First-principles data

Within PET-MAD-S 1.6 (machine-learned potential), Cu₂GeTe₃ (copper germanium telluride) [No. 44] (ε_biax = +1% in the (010) plane) is found to have an elastic strain energy of 1.656 meV/atom and a direction-averaged in-plane stress σip (positive for tension) of 0.971 GPa.

Within SCAN+rVV10, AlIn₃P₃As [No. 38] (ε_biax = +1.2% in the (010) plane) is found to have an elastic strain energy of 2.464 meV/atom and a direction-averaged in-plane stress σip (positive for tension) of 1.682 GPa.

Zn₂Au₂Ba₃As₄ [No. 164] (under uniaxial strain of +1.5% in the [11̄00] direction) was studied in SevenNet-l3i5 (machine-learned potential), where its elastic strain energy equals 1.172 meV/atom and its applied uniaxial stress (σ > 0 for tension) equals 0.920 GPa.

NbFeSb (niobium iron antimonide) [No. 216] (ε_biax = -3% in the (001) plane) was studied in PBEsol, where its elastic strain energy equals 40.05 meV/atom and its direction-averaged in-plane stress σip (positive for tension) equals -12.86 GPa.

Mg₂SrCs₂S₄ [No. 12] (ε_biax = +0.8% in the (001) plane) was studied in r²SCAN, where its elastic strain energy equals 0.750 meV/atom and its direction-averaged in-plane stress σip (positive for tension) equals 0.497 GPa.

Within PBEsol, Al₄GaInP₆ [No. 156] (ε_biax = -3% in the (0001) plane) is found to have an elastic strain energy of 22.17 meV/atom and a direction-averaged in-plane stress σip (positive for tension) of -5.794 GPa.

Ga₂AgLiTe₄ [No. 82] (under uniaxial strain of +1.2% in the [110] direction) was studied in r²SCAN, where its elastic strain energy equals 0.541 meV/atom and its applied uniaxial stress (σ > 0 for tension) equals 0.474 GPa.

Within PET-OMAD-S (machine-learned potential), CrB-type YGe [No. 63] (+1.6% (001) biaxial strain, out-of-plane dimension fixed) is found to have an elastic strain energy of 6.515 meV/atom and a direction-averaged in-plane stress σip (positive for tension) of 2.873 GPa.